Simulation summary

r2SCAN run on LaSc5In6 (space group No. 71) finished: plasma frequency = 2.94 eV, rms Fermi velocity = 3.75 ×10⁵ m/s, resistivity times mean free path = 25.3 ×10⁻¹⁶ Ω m², lowest plasma frequency = 2.70 eV, highest plasma frequency = 3.25 eV, resistivity times mean free path along best axis = 21.9 ×10⁻¹⁶ Ω m²
r2SCAN run on Sc4Au5Zn (space group No. 123) finished: plasma frequency = 4.59 eV, rms Fermi velocity = 5.67 ×10⁵ m/s, resistivity times mean free path = 13.8 ×10⁻¹⁶ Ω m², lowest plasma frequency = 3.31 eV, highest plasma frequency = 5.12 eV, resistivity times mean free path along best axis = 11.6 ×10⁻¹⁶ Ω m²
r2SCAN run on RaSrPdO2F2 (space group No. 107) finished: plasma frequency = 1.67 eV, rms Fermi velocity = 2.67 ×10⁵ m/s, resistivity times mean free path = 73.6 ×10⁻¹⁶ Ω m², lowest plasma frequency = 0.02 eV, highest plasma frequency = 2.05 eV, resistivity times mean free path along best axis = 49.1 ×10⁻¹⁶ Ω m²
r2SCAN run on SrAu3Al2 (space group No. 62) finished: plasma frequency = 3.34 eV, rms Fermi velocity = 4.76 ×10⁵ m/s, resistivity times mean free path = 22.8 ×10⁻¹⁶ Ω m², lowest plasma frequency = 3.11 eV, highest plasma frequency = 3.55 eV, resistivity times mean free path along best axis = 20.0 ×10⁻¹⁶ Ω m²